Crystal & Case & Method & Remark & in-plane stress σ along the 5.09 Å cell vector (bulk reference at the same strain, + tensile, − compressive) [GPa] & in-plane σ_bulk perpendicular to the 5.09 Å cell edge at the same strain (σ > 0 in tension) [GPa] & Magnitude of the in-plane shear stress along the 5.09 Å cell edge in the bulk crystal at the same strain [GPa] & Surface stress σs parallel to the 5.09 Å side of the cell (+ tensile, − compressive) [N/m] & Surface stress ⊥ 5.09 Å cell edge (+ tensile, − compressive) [N/m] & Absolute in-plane shear surface stress parallel to the 5.09 Å cell edge [N/m] \\
\hline
free-standing (011) slab of polar orthorhombic (Pca21) Hf0.5Zr0.5O2 with 8 cation layers & polar axis c, Hf and Zr in alternate planes, at -3% biaxial strain, with 1 × (OH⁻ added on the positive face and H⁺ added on the negative face) per 35 Å² cell & r2SCAN+rVV10 & not checked against measurements & -13.63 & -11.32 & 0.10 & 1.92 & 6.42 & 0.33 \\